Task: estimate the RPBE//r2SCAN+rVV10 result for the reaction O-AlMeCl* + N2H4 → O-AlCl(NHNH2)* + CH4 (co-reactant's ligand exchange; following O-H* + AlMe2Cl → O-AlMeCl* + CH4; the grafted Al is bonded to one O and one OH of the surface) on (101) face of α-cristobalite (SiO2) bearing 4.9 single silanols (≡Si–OH) per square nanometre (A_cell = 1.63 nm²) (remark: not checked against measurements; includes a rearrangement of the surface).
Answer: adsorption energy before reaction (negative if bound) -0.87 eV

Task: estimate the HSE06-D3(BJ)//r2SCAN+rVV10 result for the etch step (*Ge)3GeCl + HCl(g) → (*Ge)2GeCl2 + *GeH (HCl breaking the Ge-Ge back bond) on Ge(111) surface with each topmost Ge atom bonded to one H atom (A_cell = 1.25 nm²) (remark: not checked against measurements).
Answer: adsorption energy before reaction (negative if bound) -0.27 eV and reaction energy (from the separated reactants to the product) 0.52 eV